orthorhombic Hg1 P2 (space group Pna21), temperature: 300; DFT (r2SCAN); lattice contribution to the c-axis thermal conductivity at 300 K from Boltzmann transport theory at the r2SCAN level 2.52 W/mK
rhombohedral Mo1 N4 W1 Zn1 (space group R3m), temperature: 300; DFT (r2SCAN); lattice contribution to the c-axis thermal conductivity at 300 K from Boltzmann transport theory at the r2SCAN level 5.16 W/mK; increase in κL from natural abundance to isotopically pure at 300 K in r2SCAN 10.7 %
cubic double perovskite strontium aluminum niobate, temperature: 300; DFT (r2SCAN); lattice contribution to the c-axis thermal conductivity at 300 K from Boltzmann transport theory at the r2SCAN level 9.06 W/mK
rhombohedral Ga1 Se1 Si1 (space group R-3m), temperature: 300; r2SCAN+rVV10; lattice contribution to the c-axis thermal conductivity at 300 K from Boltzmann transport theory at the r2SCAN level 2.14 W/mK
Sr2PrY2As4Br (space group R-3m), temperature: 300; r2SCAN+rVV10; lattice contribution to the c-axis thermal conductivity at 300 K from Boltzmann transport theory at the r2SCAN level 2.51 W/mK
orthorhombic Cd1 I6 Zn2 (space group Fdd2), temperature: 300; r2SCAN+rVV10; lattice contribution to the c-axis thermal conductivity at 300 K from Boltzmann transport theory at the r2SCAN level 0.15 W/mK
trigonal Bi1 Hf2 K1 Pt2 Sb2 (space group P3m1), temperature: 300; DFT (r2SCAN); lattice contribution to the c-axis thermal conductivity at 300 K from Boltzmann transport theory at the r2SCAN level 0.59 W/mK
orthorhombic Cd1 K2 P2 Zn1 (space group Pmm2), temperature: 300; r2SCAN+rVV10; lattice contribution to the c-axis thermal conductivity at 300 K from Boltzmann transport theory at the r2SCAN level 2.53 W/mK
Cd2In3GaGe2N8 (space group P1), temperature: 300; DFT (r2SCAN); lattice contribution to the c-axis thermal conductivity at 300 K from Boltzmann transport theory at the r2SCAN level 28.73 W/mK
trigonal Al1 As1 Ge2 Si2 (space group P3m1), temperature: 300; r2SCAN+rVV10; lattice contribution to the c-axis thermal conductivity at 300 K from Boltzmann transport theory at the r2SCAN level 82.77 W/mK; relative increase in κph at T = 300 K with all elements monoisotopic (r²SCAN including dispersion forces) 22.5 %
orthorhombic Ga2 Ge1 Mg1 N4 (space group Pmn21), temperature: 300; r2SCAN+rVV10; lattice contribution to the c-axis thermal conductivity at 300 K from Boltzmann transport theory at the r2SCAN level 98.47 W/mK
PtGeO4 (space group P2/m), temperature: 300; DFT (r2SCAN); lattice contribution to the c-axis thermal conductivity at 300 K from Boltzmann transport theory at the r2SCAN level 26.18 W/mK; r2SCAN-calculated κph/CLTE at T = 300 K 6.34 MW/m